First-principles data

| Formula | Space group | Method | Result |
|---|---|---|---|
| Li2TcO4 | I-42d | HSE | computed band gap 1.6 eV |
| Sr2AuSb | Fm-3m | r2SCAN+rVV10 | bulk modulus 43 GPa |
| SrCaCdAsP | Cmc2_1 | r2SCAN+rVV10 | hole mass (along a) 0.41 m_e; hole mass (along c) 0.52 m_e; hole mass (along b) 0.60 m_e |
| LaOTeS2 | P4/nmm | r²SCAN | absorption of a small sphere in water (400 to 700 nm) 44 μm²/μm³; absorption of a small sphere in water (700 to 1350 nm) 1.2 μm²/μm³ |